DFT results

single Ta atom on freestanding monolayer 1H-MoS₂ with a top-and-bottom S pair both substituted by O by RPBE on r2SCAN+rVV10 geometries (remark: not checked against measurements) => energy barrier for passing through the monolayer from the landing site 1.98 eV
TaC (Fm-3m), F trapped at a vacancy of C, F next to 6 Ta and 12 C by RPBE on rescaled r2SCAN geometries (remark: not checked against measurements) => binding energy of interstitial fluorine to the vacancy excluding ZPE (positive for attraction) 4.52 eV, zero-point-corrected vacancy binding energy E_bind of interstitial F (ZPE from r2SCAN, positive when binding is favorable) 4.55 eV
NiAs-type CuSn (P6₃/mmc), cell and coordinates from the r²SCAN meta-GGA by r2SCAN + Boltzmann transport with a constant mean free path (remark: this method missed its lab check) => nH(295 K) from the magnitude of the mean Hall coefficient 10.6 ×10²² cm⁻³, Hall mobility at 295 K divided by the mean free path in nm 0.641 cm2/V·s
diamond cubic elemental silicon (Fd3̄m), carbon–nitrogen complex (CSi–NSi), most favourable atomic arrangement for each defect charge by DD-r2SCAN => (0/−) charge transition level above the VBM 0.56 eV, shift per unit pressure of the (0/-1) defect level measured from the valence band edge, ET − EV -14 meV/GPa, pressure dependence of the (0/-1) level depth below EC, d(EC − ET)/dP -3 meV/GPa
Cl₂ adsorbate on a bare m-HfO₂(1̄11) slab, 0.76 intact molecules per nm² by RPBE-D3//r2SCAN+rVV10 (remark: not checked against measurements; at best metastable, as a reacted form is lower in r2SCAN+rVV10) => E_slab+ads − E_slab − E_ads,free -0.53 eV
pristine RuAl (110) facet, O atom (bonded to Al and 2 Ru of the surface) of reacted RuO4 (split into O2Ru (on Al and Ru) and 2 × O (on Al and Ru)), at a coverage of 1.00/nm² by r2SCAN ΔSCF on r2SCAN+rVV10 geometries (remark: not checked against measurements; other products may be lower) => chemical shift of the oxygen 1s binding energy relative to oxygen bonded to ruthenium in RuO₄ vapour, corrected by adding the work function of the adsorbate-free surface -4.76 eV, O 1s XPS shift due to initial-state effects, relative to Ru-bound O in RuO₄ vapor, after adding the work function of the surface without adsorbate -1.84 eV, electronic relaxation part of the work-function-corrected oxygen 1s XPS shift vs. O attached to Ru in RuO₄ vapour (Φ of the adsorbate-free surface added) -2.92 eV
hydroxylated (0001) surface of α-Al₂O₃ with a bridging OH density of 15.3 nm⁻², C atom (in C8H10O2Ru; bonded to 3 C and Ru; one of 2 alike) of the adsorbed product of the step Ru(dmbd)(CO)3 → Ru(dmbd)(CO)2* + CO (dmbd = 2,3-dimethylbutadiene), at a coverage of 0.73/nm² by r2SCAN ΔSCF on r2SCAN+rVV10 geometries (remark: not checked against measurements; the product may have lower forms) => core-level C 1s binding-energy shift (relative to C bonded to 3 C and Ru in gaseous Ru(dmbd)(CO)3) -1.18 eV, initial-state part of the C 1s shift (relative to C bonded to 3 C and Ru in gaseous Ru(dmbd)(CO)3) -0.46 eV, final-state (screening) part of the C 1s shift (relative to C bonded to 3 C and Ru in gaseous Ru(dmbd)(CO)3) -0.72 eV
interstitial H in a stack of monoclinic HfO2(010) between Mo(110) electrodes with 5.6 more O per nm², inside the monoclinic HfO₂ film, 4.1 Å off the outer plane of electrode atoms at interface no. 1, 9.4×10¹³ defects per square centimeter by r2SCAN (remark: one site in one model; the defect moves or rebonds away from this site; only its sign was checked against measurements) => change in n-type Schottky barrier height, ΔSBH_n (positive with rising EWF) -0.03 eV